{"compound": "aqueous cleavage of the Si-C bond of Si(OH)2-CH2 in the ring Si(OH)2CH2(SiH2CH2) (a cluster model of SiC or SiCO) by water", "system": "neat H₂O, 3 added explicit H₂O, associative route other than the lowest-lying one located", "method": "LC-ωPBE-D3(BJ)/SMD//B3LYP-D4", "remark": "this method missed its lab check", "Gibbs energy of activation at 25 °C taken as the largest increase from the reactants or any preceding minimum [kJ mol⁻¹]": 135.7}
{"compound": "aqueous cleavage of the Si-N bond of Si(OSi(OH)3)(OH)2-NHSiH3 (a cluster model of nitride with silica on it) by H2F3⁻", "system": "3 extra explicit H2O, [etchant] = 1 M, associative pathway", "method": "ωB97M-V/C-PCM//B3LYP-D4", "remark": "this method missed its lab check; ωB97M-V's Si-N barriers are far below those from measured etch rates", "Gibbs energy of activation at 25 °C taken as the largest increase from the reactants or any preceding minimum [kJ mol⁻¹]": 40.6, "log10 of the Eyring rate constant per bond (s⁻¹) at 25 °C and 1 M etchant": 5.7}
{"compound": "Si-O bond scission in Si(CH3)2(OH)-OSi(OH)3 (low-k OSG cluster model) by aqueous HF in the presence of HCl", "system": "with 3 extra waters treated explicitly, 1 mol L⁻¹ preassembled etchant, via an associative path other than the lowest path identified", "method": "ωB97M-V/SMD//B3LYP-D4", "remark": "this method missed its lab check", "Gibbs energy of activation at 25 °C taken as the largest increase from the reactants or any preceding minimum [kJ mol⁻¹]": 67.4}
{"compound": "Si–N bond-breaking reaction between HF2⁻ and SiF2-NH in the Si3N4 model ring SiF2NH(SiH2NH) under aqueous conditions", "system": "3 additional explicit H₂O, etchant at 1 mol L⁻¹, alternative pathway (associative) rather than the lowest found", "method": "LC-ωPBE-D3(BJ)/SMD//B3LYP-D4", "remark": "this method missed its lab check; ωB97M-V's Si-N barriers are far below those from measured etch rates", "Gibbs energy of activation at 25 °C taken as the largest increase from the reactants or any preceding minimum [kJ mol⁻¹]": 32.5}
{"compound": "Si-Si bond oxidation of Si(OH)3-Si(OH)3 (silicon cluster model) by HO2⁻ in aqueous solution", "system": "extra explicit H2O: 3, etchant: 1 mol/L, reaction type: multistep oxidation", "method": "ωB97M-V/SMD//B3LYP-D4", "remark": "this method missed its lab check", "Gibbs energy of activation at 25 °C taken as the largest increase from the reactants or any preceding minimum [kJ mol⁻¹]": 25.2, "log10 of the Eyring rate constant per bond (s⁻¹) at 25 °C and 1 M etchant": 8.4}
{"compound": "breaking of the germanium–silicon bond of GeH(SiH3)(OH)-SiH3, a cluster mimicking SiGe, by the F⁻ anion with the NH4⁺ cation in water", "system": "microsolvated by 3 additional waters, 1 M etchant with its components preassociated, direct no-adduct channel other than the lowest identified", "method": "PBE0-D3(BJ)/SMD//B3LYP-D4", "remark": "this method missed its lab check; ωB97M-V's barriers for Ge and SiGe are far above those from measured etch rates", "Gibbs energy of activation at 25 °C taken as the largest increase from the reactants or any preceding minimum [kJ mol⁻¹]": 142.4}
{"compound": "breaking of the Ti-O bond in a cluster model of TiO2, Ti(OH)3-OTi(OH)3, on reaction with NH3 in the aqueous phase", "system": "pathway with the entering group first bound to the metal, at 1 M etchant with 3 more explicit waters", "method": "LC-ωPBE-D3(BJ)/SMD//B3LYP-D4", "remark": "this method missed its lab check; B3LYP-D4 and ωB97M-V disagree, so the saddle may be misplaced; the metal has fewer neighbors than in many solids, so may react far more easily than its film; the metal may hold too few waters; ωB97M-V's barriers on metals are below measured ones; forms with a further bridge, which can be much lower, were left out", "Gibbs energy of activation at 25 °C taken as the largest increase from the reactants or any preceding minimum [kJ mol⁻¹]": 48.3, "log10 of the Eyring rate constant per bond (s⁻¹) at 25 °C and 1 M etchant": 4.3}
{"compound": "aqueous oxidation of the Si-Si bond of Si(OH)3-SiH2BH3⁻ (a cluster model of boron-doped silicon) by HO2⁻", "system": "extra explicit H2O: 3, etchant: 1 mol/L, reaction type: multistep oxidation", "method": "PBE0-D3(BJ)/SMD//B3LYP-D4", "remark": "this method missed its lab check; continuum solvation is poor at so high a charge", "Gibbs energy of activation at 25 °C taken as the largest increase from the reactants or any preceding minimum [kJ mol⁻¹]": 61.3, "log10 of the Eyring rate constant per bond (s⁻¹) at 25 °C and 1 M etchant": 2.1}
{"compound": "wet-etch reaction in which aqueous OH⁻ breaks the Si-Si bond of silicon modeled as a Si(SiH3)F2-SiH3 cluster", "system": "4 extra explicit H2O, [etchant] = 1 M, associative pathway", "method": "DLPNO-CCSD(T)/CBS//B3LYP-D4 plus ωB97M-V/SMD solvation", "remark": "this method missed its lab check", "Gibbs energy of activation at 25 °C taken as the largest increase from the reactants or any preceding minimum [kJ mol⁻¹]": 39.4, "log10 of the Eyring rate constant per bond (s⁻¹) at 25 °C and 1 M etchant": 5.9}
{"compound": "reaction in which peracetic acid oxidizes the Ge–Sn bond of the GeSn model cluster Ge(OH)3–SnH3 in water", "system": "3 additional explicit water molecules, 1 M etchant, stepwise oxidation, alternative to the lowest pathway found", "method": "ωB97M-V/SMD//B3LYP-D4", "remark": "this method missed its lab check", "Gibbs energy of activation at 25 °C taken as the largest increase from the reactants or any preceding minimum [kJ mol⁻¹]": 98.1}
{"compound": "OH⁻-induced cleavage of the Si-C bond of SiF3-CH2NH2 in water (cluster model of an as-deposited or plasma-treated low-k film)", "system": "3 additional explicit H₂O, etchant at 1 mol L⁻¹, alternative pathway (associative) rather than the lowest found", "method": "ωB97M-V/C-PCM//B3LYP-D4", "remark": "this method missed its lab check", "Gibbs energy of activation at 25 °C taken as the largest increase from the reactants or any preceding minimum [kJ mol⁻¹]": 135.4}
{"compound": "breaking of the Si-O bond in a cluster model of SiO2, Si(OSiH3)2(OCH3)-OSiH3, on reaction with H3PO4 in the aqueous phase", "system": "3 extra explicit H2O, [etchant] = 1 M, associative pathway", "method": "r2SCAN-D4/SMD//B3LYP-D4", "remark": "this method missed its lab check; a lower path may exist", "Gibbs energy of activation at 25 °C taken as the largest increase from the reactants or any preceding minimum [kJ mol⁻¹]": 73.0, "log10 of the Eyring rate constant per bond (s⁻¹) at 25 °C and 1 M etchant": 0.0}
{"compound": "scission of the Si-N bond of Si(NH2)3-N(SiH3)2 (a Si3N4 model cluster) by NH2O⁻ in aqueous solution", "system": "3 extra explicit H2O, [etchant] = 1 M, associative pathway", "method": "PBE0-D3(BJ)/SMD//B3LYP-D4", "remark": "this method missed its lab check; ωB97M-V's Si-N barriers are far below those from measured etch rates", "Gibbs energy of activation at 25 °C taken as the largest increase from the reactants or any preceding minimum [kJ mol⁻¹]": 61.1, "log10 of the Eyring rate constant per bond (s⁻¹) at 25 °C and 1 M etchant": 2.1}
{"compound": "the aqueous cleavage of the W-O bond of WO2(OH)-OWO2OH (a cluster model of WO3) by oxalic acid", "system": "3 further explicit waters, etchant at 1 mol/L, a path on which the metal first binds the new group", "method": "r2SCAN-D4/SMD//B3LYP-D4", "remark": "this method missed its lab check; the metal has fewer neighbors than in many solids, so may react far more easily than its film; the metal may hold too few waters; ωB97M-V's barriers on metals are below measured ones; forms with a further bridge, which can be much lower, were left out", "Gibbs energy of activation at 25 °C taken as the largest increase from the reactants or any preceding minimum [kJ mol⁻¹]": 44.4, "log10 of the Eyring rate constant per bond (s⁻¹) at 25 °C and 1 M etchant": 5.0}
{"compound": "aqueous cleavage of the Zn-O bond of Zn(OH)(H2O)2-OZn(OH)(H2O)2 (a cluster model of an oxide of In, Ga, Zn or Sn, such as IGZO or ITO) by NH2OH (by its O)", "system": "3 additional explicit water molecules, 1 M etchant, alternative to the lowest pathway found, incoming group binds to the metal first", "method": "ωB97M-V/SMD//B3LYP-D4", "remark": "this method missed its lab check; the metal has fewer neighbors than in many solids, so may react far more easily than its film; the metal may hold too few waters; ωB97M-V's barriers on metals are below measured ones; forms with a further bridge, which can be much lower, were left out", "Gibbs energy of activation at 25 °C taken as the largest increase from the reactants or any preceding minimum [kJ mol⁻¹]": 36.2}
{"compound": "breaking of the Si-O bond in a cluster model of SiO2, Si(OH)3-OSi(OSiH3)3, by HF with H3O⁺ participation in the aqueous phase", "system": "explicit solvation by 3 extra waters, 1 molar etchant in preassociated form, associative channel", "method": "r2SCAN-D4/SMD//B3LYP-D4", "remark": "this method missed its lab check", "Gibbs energy of activation at 25 °C taken as the largest increase from the reactants or any preceding minimum [kJ mol⁻¹]": 58.4, "log10 of the per-bond transition state theory rate in s⁻¹ at 25 °C with 1 M preformed etchant complex": 2.6}
{"compound": "aqueous oxidation of the Si-H bond of SiH2(CH3)-H (a cluster model of hydrogen-rich SiC or SiCO) by peracetic acid", "system": "1 M etchant plus 3 more explicit water molecules, one-step oxidation channel, not the lowest channel identified", "method": "LC-ωPBE-D3(BJ)/SMD//B3LYP-D4", "remark": "this method missed its lab check", "Gibbs energy of activation at 25 °C taken as the largest increase from the reactants or any preceding minimum [kJ mol⁻¹]": 162.1}
{"compound": "aqueous H2O2 oxidation of Si–H in Si(SiH3)(OH)2-H with F⁻ present, a cluster model of Si", "system": "3 additional explicit solvent waters, etchant standard state 1 mol/L, etchant pieces together from the start, non-lowest alternative, multistep oxidation", "method": "ωB97M-V/SMD//B3LYP-D4", "remark": "this method missed its lab check; probably too high, as this functional overestimates saddles with a long O-O bond", "Gibbs energy of activation at 25 °C taken as the largest increase from the reactants or any preceding minimum [kJ mol⁻¹]": 109.2}
{"compound": "breaking of the Si-Ge bond in a cluster model of SiGe, SiH2(GeH3)-GeH3, by HF with H3O⁺ participation in the aqueous phase", "system": "explicit solvation by 3 extra waters, 1 molar etchant in preassociated form, associative channel", "method": "ωB97M-V/C-PCM//B3LYP-D4", "remark": "this method missed its lab check; ωB97M-V's barriers for Ge and SiGe are far above those from measured etch rates", "Gibbs energy of activation at 25 °C taken as the largest increase from the reactants or any preceding minimum [kJ mol⁻¹]": 161.9, "log10 of the per-bond transition state theory rate in s⁻¹ at 25 °C with 1 M preformed etchant complex": -15.6}
{"compound": "the aqueous cleavage of the Si-O bond of Si(CH3)2(OH)-OSiH3 (a cluster model of a low-k organosilicate) by HF with H3PO4", "system": "3 further explicit waters, etchant at 1 mol/L, its parts already together, an alternative to the lowest path found, associative path", "method": "ωB97M-V/C-PCM//B3LYP-D4", "remark": "this method missed its lab check", "Gibbs energy of activation at 25 °C taken as the largest increase from the reactants or any preceding minimum [kJ mol⁻¹]": 87.2}
{"compound": "the aqueous cleavage of the Si-O bond of Si(C2H5)(CH3)2-OSiH3 (a cluster model of a silylated oxide or low-k film) by F⁻", "system": "3 further explicit waters, etchant at 1 mol/L, associative path", "method": "LC-ωPBE-D3(BJ)/SMD//B3LYP-D4", "remark": "this method missed its lab check", "Gibbs energy of activation at 25 °C taken as the largest increase from the reactants or any preceding minimum [kJ mol⁻¹]": 99.8, "log10 of the Eyring rate constant per bond (s⁻¹) at 25 °C and 1 M etchant": -4.7}
{"compound": "oxidation of the Si-Si bond in the silicon cluster model Si(SiH3)2F-SiH3 by aqueous H2O2/HF", "system": "multi-step oxidation pathway, 3 extra explicit waters, 1 mol L⁻¹ pre-associated etchant", "method": "PBE0-D3(BJ)/SMD//B3LYP-D4", "remark": "this method missed its lab check", "Gibbs energy of activation at 25 °C taken as the largest increase from the reactants or any preceding minimum [kJ mol⁻¹]": 83.0, "log10 of the per-bond transition state theory rate in s⁻¹ at 25 °C with 1 M preformed etchant complex": -1.7}
{"compound": "bond-cleaving attack of HF, accompanied by H3PO4, on the Si–N bond of the Si3N4 cluster model Si(NHSiH3)2(NH2)-NHSiH3 in water", "system": "explicit solvation by 3 extra waters, 1 molar etchant in preassociated form, associative channel", "method": "PBE0-D3(BJ)/SMD//B3LYP-D4", "remark": "this method missed its lab check; ωB97M-V's Si-N barriers are far below those from measured etch rates", "Gibbs energy of activation at 25 °C taken as the largest increase from the reactants or any preceding minimum [kJ mol⁻¹]": 40.7, "log10 of the per-bond transition state theory rate in s⁻¹ at 25 °C with 1 M preformed etchant complex": 5.7}
{"compound": "aqueous cleavage of the Si-Sb bond of SiF3-SbH2 (a cluster model of antimony-doped silicon) by F⁻", "system": "3 additional explicit H₂O, etchant at 1 mol L⁻¹, alternative pathway (associative) rather than the lowest found", "method": "LC-ωPBE-D3(BJ)/SMD//B3LYP-D4", "remark": "this method missed its lab check; rough, as a constrained structure stands in for a saddle", "Gibbs energy of activation at 25 °C taken as the largest increase from the reactants or any preceding minimum [kJ mol⁻¹]": 43.8}